First-principles data

compound, case, functional, remark, result
V_O–2H complex near the o-Hf₀.₅Zr₀.₅O₂(100)/a-SiO₂ interface, "d = 1.8 Å from interface 1, in the o-Hf₀.₅Zr₀.₅O₂ region", r²SCAN, one site in one model; a metastable level in HSE06; the passivant doesn't stay bonded at the defect; the defect moves or rebonds away from this site; a nearby site is lower; a lower state of another sort isn't counted; the same calculation in HSE06 missed its lab check, "Fermi energy, from the orthorhombic Hf₀.₅Zr₀.₅O₂ VBM, at which charge states +4 and +2 are equally stable 3.14 eV"
O vacancy near the interface of orthorhombic Hf₀.₅Zr₀.₅O₂(100) on amorphous Al₂O₃, "in the amorphous Al₂O₃, 0.0 Å away from interface 1", r²SCAN, one site in one model; one charge is only metastable; the glass itself may hold the carrier; the same calculation in HSE06 missed its lab check, "Fermi energy, from the orthorhombic Hf₀.₅Zr₀.₅O₂ VBM, at which charge states 0 and -1 are equally stable 4.50 eV"